{"compound": "8-formula-unit anatase TiO2 cell containing 1 substitutional La_Ti and 1 interstitial H_i", "system": "energetically most favorable arrangement found, stress-free cell (P1), referred to ideal anatase axes with a ≤ b, mechanically clamped single-domain response at 0 K", "method": "DFT (LDA)", "remark": "the same calculation in r2SCAN+rVV10 missed its lab check; the cell is polar, so this may be a frozen ferroelectric's response", "εr along a between E = −1 and +1 MV/cm": 37.7, "Pa(1 MV/cm) − Pa(0) [μC/cm²]": 3.25, "dielectric energy density under a field of 1 MV/cm applied along a [J/cm³]": 1.62}
{"compound": "perovskite SrTiO3 with 1 Zr for Ti in 4 formula units", "system": "(001) film at -1% biaxial strain, space group P1, pseudocubic axes a ≤ b, single domain at 0 K and fixed strain", "method": "DFT (LDA)", "remark": "the same calculation in r2SCAN+rVV10 missed its lab check; for one orientation of the dopants; the cell is polar, so this may be a frozen ferroelectric's response; omits the quantum motion that keeps real SrTiO3 non-polar", "large-signal out-of-plane permittivity over ±1 MV/cm": 48.2, "through-thickness polarization induced by a 1 MV/cm field (polarity with the weaker response) [μC/cm²]": 3.74, "energy-storage density W at 1 MV/cm normal to the film in the stiffer sense [J/cm³]": 1.83}
{"compound": "Sn-substituted Ruddlesden-Popper Sr2TiO4 (2 Sn on Ti sites per 4 f.u.)", "system": "lowest arrangement found, stress-free, space group P21/c, the ideal Ruddlesden-Popper cell's axes a ≤ b, single domain at 0 K and fixed strain", "method": "DFT-PBEsol", "remark": "the same calculation in r2SCAN+rVV10 missed its lab check", "secant permittivity along b between ±1 MV/cm": 28.2, "induced dielectric polarization P_ind (E ∥ b, 1 MV/cm) [μC/cm²]": 2.41, "ESD at 1 MV/cm along b [J/cm³]": 1.20}
{"compound": "perovskite SrTiO3:Ta,N (1 Ta_Ti + 1 N_O per 8 f.u.)", "system": "lowest-energy configuration found, zero stress, space group P1, pseudocubic axes a ≤ b ≤ c, single-domain response at 0 K and constant strain", "method": "r2SCAN+rVV10 with PBEsol's Born charges and ε∞", "remark": "this method missed its lab check; seems to include a switch that may be irreversible; the cell is polar, so this may be a frozen ferroelectric's response; omits the quantum motion that keeps real SrTiO3 non-polar", "εr along a between E = −1 and +1 MV/cm": 199, "induced dipole moment per unit volume along a at 1 MV/cm (stiffer bias polarity) [μC/cm²]": 11.69, "dielectric energy density under 1 MV/cm applied in the less polarizable sense along a [J/cm³]": 4.57, "a-axis polarisation induced by a field of 1 MV/cm in the more polarisable sense [μC/cm²]": 23.30, "dielectric energy density under 1 MV/cm applied in the more polarizable sense along a [J/cm³]": 4.09}
{"compound": "Dy/F co-substituted anatase TiO2 with 1 Dy on the Ti sublattice and 1 F on the O sublattice per 8 f.u.", "system": "most stable configuration found, fully relaxed cell, monoclinic Cm, parent anatase axes with a ≤ b, monodomain, constant strain, T = 0 K", "method": "DFT (LDA)", "remark": "the same calculation in r2SCAN+rVV10 missed its lab check; the anatase cell is probably only metastable; the cell is polar, so this may be a frozen ferroelectric's response", "secant permittivity along b between ±1 MV/cm": 76.6, "induced dielectric polarization P_ind (E ∥ b, 1 MV/cm) [μC/cm²]": 6.69, "ESD at 1 MV/cm along b [J/cm³]": 3.17}
{"compound": "anatase cell of 12 TiO2 units in which magnesium replaces 1 of the titanium atoms and 1 oxygen atom is missing", "system": "energetically most favorable arrangement found, stress-free cell (P1), referred to ideal anatase axes with a ≤ b, mechanically clamped single-domain response at 0 K", "method": "r2SCAN+rVV10 with PBEsol's Born charges and ε∞", "remark": "this method missed its lab check", "εr along a between E = −1 and +1 MV/cm": 41.8, "induced dipole moment per unit volume along a at 1 MV/cm (stiffer bias polarity) [μC/cm²]": 3.56, "dielectric energy density under 1 MV/cm applied in the less polarizable sense along a [J/cm³]": 1.76, "a-axis polarisation induced by a field of 1 MV/cm in the more polarisable sense [μC/cm²]": 3.67, "dielectric energy density under 1 MV/cm applied in the more polarizable sense along a [J/cm³]": 1.84}
{"compound": "anatase cell of 16 TiO2 units in which zinc replaces 1 of the titanium atoms and 1 oxygen atom is missing", "system": "lowest arrangement found, stress-free, space group Pm, the ideal anatase cell's axes a ≤ b, single domain at 0 K and fixed strain", "method": "r2SCAN+rVV10 with PBEsol's Born charges and ε∞", "remark": "this method missed its lab check; the cell is polar, so this may be a frozen ferroelectric's response", "secant permittivity along b between ±1 MV/cm": 54.5, "change in b-axis polarization from 0 to 1 MV/cm, for the stiffer sign of the field [μC/cm²]": 4.70, "dielectric energy density at 1 MV/cm applied in the less easily polarised sense of the b axis [J/cm³]": 2.31, "b-axis polarization induced by a 1 MV/cm field of the softer polarity [μC/cm²]": 4.78, "energy stored per unit volume in a 1 MV/cm field along the softer of the ±b directions [J/cm³]": 2.38}
{"compound": "rutile cell of 8 TiO2 formula units in which 1 Y and 1 V occupy Ti sites", "system": "energetically preferred among the configurations studied, no residual stress, space group No. 8 (Cm), a ≤ b (ideal rutile host axes), monodomain at 0 K with strain held fixed", "method": "DFT (LDA)", "remark": "the same calculation in r2SCAN+rVV10 missed its lab check; functionals give different forms of the rutile cell; the cell is polar, so this may be a frozen ferroelectric's response; undoped rutile TiO2 comes out much too soft", "relative permittivity εr in the c direction from the D–E chord between ±1 MV/cm": 89.4, "ΔPc at 1 MV/cm (E ∥ c, stiffer sense) [μC/cm²]": 7.55, "electrostatic energy density stored under a c-axis field of 1 MV/cm in the stiffer sense [J/cm³]": 3.70, "dielectric polarization induced by a c-axis bias of 1 MV/cm of the softer polarity [μC/cm²]": 8.11, "electrostatic energy density stored under a field of 1 MV/cm applied in the softer sense of the c axis [J/cm³]": 4.05}
{"compound": "Ba2TiO4 member of the Ruddlesden-Popper homologous series", "system": "(001) film at +2% biaxial strain, space group Cmcm, the ideal Ruddlesden-Popper cell's axes a ≤ b, single domain at 0 K and fixed strain", "method": "r2SCAN+rVV10 with PBEsol's Born charges and ε∞", "remark": "this method missed its lab check", "large-signal out-of-plane permittivity over ±1 MV/cm": 18.2, "field-induced polarization perpendicular to the film at 1 MV/cm [μC/cm²]": 1.53, "out-of-plane energy storage density at 1 MV/cm [J/cm³]": 0.76}
{"compound": "anatase-type TiO2 with Hf occupying 5 of the Ti sites in 8 formula units", "system": "one SQS realization, zero-stress geometry, s.g. P2, axes in the parent anatase setting with a ≤ b, fixed-cell monodomain response at 0 K", "method": "DFT (LDA)", "remark": "the same calculation in r2SCAN+rVV10 missed its lab check", "secant permittivity along b between ±1 MV/cm": 22.1, "induced dielectric polarization P_ind (E ∥ b, 1 MV/cm) [μC/cm²]": 1.87, "ESD at 1 MV/cm along b [J/cm³]": 0.93}
{"compound": "rutile modification of TiO2", "system": "(111) film clamped to the lattice of WO2, space group C2/c, the ideal rutile cell's axes a ≤ b, single domain at 0 K and fixed strain", "method": "r2SCAN+rVV10 with PBEsol's Born charges and ε∞", "remark": "this method missed its lab check; undoped rutile TiO2 comes out much too soft", "large-signal out-of-plane permittivity over ±1 MV/cm": 95.8, "field-induced polarization perpendicular to the film at 1 MV/cm [μC/cm²]": 8.39, "out-of-plane energy storage density at 1 MV/cm [J/cm³]": 4.14}
{"compound": "PbTiO3 with the perovskite structure", "system": "(001)-oriented film under -3% biaxial strain, space group P4mm, pseudocubic axes with a ≤ b, single domain, 0 K, constant strain", "method": "DFT (LDA)", "remark": "the same calculation in r2SCAN+rVV10 missed its lab check; functionals give different forms of the perovskite cell; the cell is polar, so this may be a frozen ferroelectric's response", "large-signal out-of-plane permittivity over ±1 MV/cm": 24.6, "through-thickness polarization induced by a 1 MV/cm field (polarity with the weaker response) [μC/cm²]": 2.06, "energy-storage density W at 1 MV/cm normal to the film in the stiffer sense [J/cm³]": 1.04}